Computed values

Cs2Mg(SeO3)2 (space group R-3m); r²SCAN; quadrupole coupling size (Mg) 0.181 MHz; highest NQR line (Mg) 0.054 MHz; field gradient Vzz (Se) -34.2 ×10²¹ V/m²; field gradient's asymmetry (Se) 0.00; field gradient Vzz (O) 13.7 ×10²¹ V/m²; field gradient's asymmetry (O) 0.05
Ca3ZnAl3Ge2 (space group P-62m); r²SCAN; quadrupole coupling size (Al) 1.52 MHz; highest NQR line (Al) 0.428 MHz; field gradient Vzz (Ge) -13.3 ×10²¹ V/m²; field gradient's asymmetry (Ge) 0.00; quadrupole coupling size (Ge) 63.0 MHz; highest NQR line (Ge) 10.5 MHz
CsThS3 (space group C2/m); r2SCAN+rVV10; quadrupole coupling size (Th) 997 MHz; highest NQR line (Th) 279 MHz
Ba4InO (space group Cmcm); r2SCAN+rVV10; quadrupole coupling size (O) 0.507 MHz; highest NQR line (O) 0.149 MHz
SrMg2Bi2 (space group P-3m1); r2SCAN+rVV10; quadrupole coupling size (Mg) 0.280 MHz; highest NQR line (Mg) 0.084 MHz; field gradient Vzz (Bi) 1.77 ×10²¹ V/m²; field gradient's asymmetry (Bi) 0.00; quadrupole coupling size (Bi) 18.0 MHz; highest NQR line (Bi) 3.00 MHz
C3H10Mn2N2Se2 (space group Cmc2_1); r2SCAN+rVV10; quadrupole coupling size (Mn) 17.0 MHz; highest NQR line (Mn) 4.83 MHz; field gradient Vzz (Se) 1.40 ×10²¹ V/m²; field gradient's asymmetry (Se) 0.85
Ta3IrAl2C (space group Fd-3m); r²SCAN; quadrupole coupling size (Al) 2.47 MHz; highest NQR line (Al) 0.740 MHz; field gradient Vzz (C) -0.37 ×10²¹ V/m²; field gradient's asymmetry (C) 0.00
ScCu2Zn9 (space group P6/mmm); r²SCAN; quadrupole coupling size (Cu) 9.78 MHz; highest NQR line (Cu) 4.89 MHz
KNaMg2Sb2 (space group P4mm); r2SCAN+rVV10; quadrupole coupling size (Na) 0.162 MHz; highest NQR line (Na) 0.081 MHz; field gradient Vzz (Mg) 0.175 ×10²¹ V/m²; field gradient's asymmetry (Mg) 0.42; quadrupole coupling size (Mg) 0.843 MHz; highest NQR line (Mg) 0.245 MHz
RbLi(NH2)2 (space group Pnma); r2SCAN+rVV10; quadrupole coupling size (Li) 0.083 MHz; highest NQR line (Li) 0.042 MHz
Mn5Al2B2 (space group Cmce); r²SCAN; quadrupole coupling size (B) 0.155 MHz; highest NQR line (B) 0.078 MHz
Mg2MnO2(BO3) (space group Pbam); r2SCAN+U; quadrupole coupling size (B) 2.73 MHz; highest NQR line (B) 1.37 MHz
SrHgOSe (space group P63mc); r²SCAN; quadrupole coupling size (O) 6.33 MHz; highest NQR line (O) 1.90 MHz; field gradient Vzz (Se) -5.29 ×10²¹ V/m²; field gradient's asymmetry (Se) 0.00
C12H15ClO3S (space group C2); r2SCAN+rVV10; quadrupole coupling size (Cl) 68.9 MHz; highest NQR line (Cl) 34.5 MHz
Na3BiSc2Te6 (space group C2/m); r2SCAN+rVV10; quadrupole coupling size (Sc) 0.557 MHz; highest NQR line (Sc) 0.119 MHz
MgCrVO4 (space group Imma); r2SCAN+U; quadrupole coupling size (Cr) 4.13 MHz; highest NQR line (Cr) 2.21 MHz; field gradient Vzz (V) 7.14 ×10²¹ V/m²; field gradient's asymmetry (V) 0.99; quadrupole coupling size (V) 8.98 MHz; highest NQR line (V) 1.72 MHz